r2SCAN predicts that AgSbSe2F6 (C2/c) has an electron effective mass m* of 1.80 m_e. r2SCAN gives BaMgRu2O8 (P-3) an electron effective mass m* of 14.00 m_e. r²SCAN+rVV10 gives RbNaTe₅ (No. 8) an electron effective mass m* of 0.16 m_e. r2SCAN gives Ca₂CuO₂Br (No. 166) an electron effective mass m* of 1.30 m_e.